{"formula": "211 MAX phase AlCNb2", "case": "-3% (10-10) biaxial strain", "xc": "PET-OMat-S (machine-learned potential)", "energy relative to the unstrained cell [meV/atom]": 29.07, "mean in-plane stress, positive in tension [GPa]": -11.03}
{"formula": "antifluorite Na2Se", "sg": "Fm-3m", "case": "+2% biaxial strain in the (001) plane", "xc": "PBEsol on HSE06 bands+SOC", "electron mobility at 300 K (mean over directions) [cm²/(V s)]": 93.48, "electron mobility at 300 K (in the strained plane, on average) [cm²/(V s)]": 93.85, "electron mobility at 300 K (normal to the strained plane) [cm²/(V s)]": 92.74}
{"formula": "hexagonal NiSe", "sg": "P63/mmc", "case": "at the lattice parameters of NiS", "xc": "PBEsol", "elastic constant C33 [GPa]": 301.7, "elastic constant C44 [GPa]": 57.67, "largest spin moment on one atom [μB]": 0.000, "Drude plasma energy (mean over directions) [eV]": 5.559, "Drude plasma energy (in the basal plane) [eV]": 4.795, "Drude plasma energy (along c) [eV]": 6.835}
{"formula": "zincblende SZn", "case": "+3% (001) biaxial strain", "xc": "PBEsol", "mean electron effective mass [electron masses]": 0.16, "observed": "unstrained SZn (zincblende, F-43m): electron mass 0.34 m_e (average mass at zone centre)"}